{"compound": "MnRhCoSi", "space_group": "F-43m", "system": "-3% biaxial strain in the (001) plane", "method": "TM", "electronic DOS in a window of about ±0.2 eV centered on the Fermi energy [states/eV per atom]": 0.272, "average Fermi velocity [10⁵ m/s]": 5.636, "spin polarisation near the Fermi level [%]": 92.41, "largest single-site spin moment (m_max) [μB]": 3.299}
{"compound": "MgLi2SiTe4", "space_group": "I-42m", "method": "vdW-DF-cx", "remark": "doubtful", "directionally averaged hole effective mass (harmonic mean) [m₀]": 0.987}
{"compound": "Sc3GeN", "space_group": "Pm-3m", "system": "at 12 GPa", "method": "MS-B86bl", "electronic DOS in a window of about ±0.2 eV centered on the Fermi energy [states/eV per atom]": 0.522}
{"compound": "In2B2N3P", "space_group": "Imm2", "method": "PET-OMat-S (machine-learned potential)", "mean atomic volume [Å³/atom]": 13.0}